First-principles data

CrHg2O6Pa (R-3, no. 148) was studied in r²SCAN+U, where its absolute value of eQV_zz/h at the oxygen nucleus equals 3.38 MHz and its highest nuclear quadrupole resonance frequency of oxygen equals 0.944 MHz.

CeSe3Y (Cmcm, no. 63) was studied in r²SCAN+rVV10, where its N_v at 300 K equals 2.5e+20 per cm³, its energy separation to the next valence band of the same spin equals 0.00 eV and its E_VBM − E_VBM(opposite spin) equals 0.51 eV.

Within HSE06 hybrid DFT, oxyapatite (Ca10O25P6) is found to have a calculated smallest direct gap of 4.42 eV and a calculated band gap in the presence of spin-orbit coupling of 4.42 eV.

Within r2SCAN meta-GGA, AlCa8Cu2 (C2/m, no. 12) is found to have an avg. Bader charge (Ca) of 1.12 e, an avg. Bader charge (Cu) of -2.97 e and an avg. Bader charge (Al) of -3.01 e.

ordered Cs0.6Rb0.4Br (C2/m, no. 12) was studied in r²SCAN+rVV10, where its m* of holes at 20° from the normal to (001) equals 4.2 mₑ, its effective hole mass parallel to b equals 4.7 mₑ and its effective mass of holes at an angle of 5° to [10−1] equals 5.4 mₑ.

Hf7O16Sr2 (R-3, no. 148) was studied in r²SCAN shifted to the HSE06 gap, where its static refractive index n(0) equals 2.00, its high-frequency dielectric constant equals 4.01, its real part of the complex refractive index at 589 nm equals 2.03, its optical anisotropy Δn in the long-wavelength limit equals 0.031, its refractive-index anisotropy at 589 nm equals 0.034 and its constringence equals 48.

Within r2SCAN meta-GGA, Y5Au (C2/m) is found to have a bare plasma frequency ω_pl of 2.36 eV, an rms electron group velocity at E_F of 2.67 ×10⁵ m/s, a bulk resistivity × electron mean free path of 26.1 ×10⁻¹⁶ Ω m², a minimum plasma energy ħω_p of 1.93 eV, a largest intraband plasma frequency of 2.76 eV and a ρλ product along the best axis of 20.2 ×10⁻¹⁶ Ω m².

Within r2SCAN meta-GGA, Pt9Zn2In (P4/mmm) is found to have an average volume of platinum atoms by Bader partitioning of 16.8 Å3, an average volume of zinc atoms by Bader partitioning of 9.8 Å3 and an average volume of indium atoms by Bader partitioning of 12.6 Å3.

Within r²SCAN+rVV10, Rb2PbThSe4 (P2/m) is found to have an energy separation between the two highest valence bands of 0.49 eV.

Within r²SCAN+rVV10, C6H15N3OP2 (P-3, no. 147) is found to have an elastic stiffness C11 of 25.3 GPa, an elastic stiffness C12 of 8.2 GPa, an elastic stiffness C13 of 7.8 GPa, an elastic stiffness C33 of 17.0 GPa, an elastic stiffness C44 of 6.5 GPa and an elastic stiffness C14 of -1.0 GPa.

Within r²SCAN+U, HfMnO8Sb2 (Cmmm, no. 65) is found to have an atomic volume of 12.1 Å³ per atom.

Ag3Cu3Zn2 (Pm, no. 6) was studied in r2SCAN meta-GGA, where its Cu 3d electron count per atom (filled states) equals 9.8, its DOS-weighted average of E − E_F over occupied Cu 3d states equals -2.82 eV, its Ag 4d electron count per atom (filled states) equals 9.8, its DOS-weighted average of E − E_F over occupied Ag 4d states equals -5.36 eV, its Zn 3d electron count per atom (filled states) equals 10 and its DOS-weighted average of E − E_F over occupied Zn 3d states equals -7.70 eV.

Within r2SCAN meta-GGA, Rb3BiNp2O9 (P-3m1) is found to have an atomic volume of 16.3 Å³ per atom.

Within r²SCAN shifted to the HSE06 gap, ErO6RuSr2 double perovskite (remark: 4f levels left out) is found to have a calculated absorption edge offset above E_g of 0.53 eV, a direct-transition absorption onset at α = 10 × 10⁴ cm⁻¹ of 3.06 eV, a direct optical absorption coefficient α at λ = 589 nm of 0.00 per μm and an ideal solar cell efficiency for a 0.5 μm thick absorber with direct absorption only of 5.8 %.

Hf5Ru6Sn (Immm, no. 71) was studied in r2SCAN meta-GGA, where its atomic volume equals 16.8 Å³ per atom.

Within r2SCAN meta-GGA, Ag2La3N (Cmmm, no. 65) is found to have an average volume of lanthanum atoms by Bader partitioning of 24.9 Å3, an average volume of silver atoms by Bader partitioning of 27.9 Å3 and an average volume of nitrogen atoms by Bader partitioning of 15.8 Å3.